DFT results

r²SCAN+rVV10 predicts that Cl4 La2 O1 (space group No. 11) (no spin) has a calculated E_gap of 3.7 eV.

r2SCAN meta-GGA gives Ga1 Ir1 Np1 Pt1 Si1 (space group No. 129) a calculated E_gap of 0.0 eV.

r2SCAN meta-GGA gives Co4 Li1 Mn1 Si2 (space group No. 141) a calculated E_gap of 0.0 eV.

PBE0 predicts that O6 S1 Sc2 (space group No. 81) has a calculated E_gap of 6.3 eV.

r²SCANh predicts that Ba1 F6 Hg1 Tl2 (space group No. 148) has a calculated E_gap of 4.3 eV.

HSE06 hybrid DFT predicts that brannerite-type ThTi2O6 has a calculated E_gap of 4.7 eV.

HSE06 hybrid DFT predicts that Be1 Cu2 Se4 Si1 (space group No. 121) has a calculated E_gap of 1.7 eV.

GGA-PBE predicts that Cu1 S1 (space group No. 129) has a calculated E_gap of 0.0 eV.

GW (G0W0 from HSE06) gives Li2 Sn1 Te4 Tl2 (space group No. 42) a calculated E_gap of 1.6 eV.

HSE06 hybrid DFT predicts that Hg1 Li2 Sc2 Te5 (space group No. 160) has a calculated E_gap of 0.9 eV.

r2SCAN meta-GGA predicts that P4 Rh3 Sr2 Zn1 (space group No. 21) has a calculated E_gap of 0.0 eV.

r2SCAN meta-GGA gives Ag8 O7 (space group No. 119) a calculated E_gap of 0.0 eV.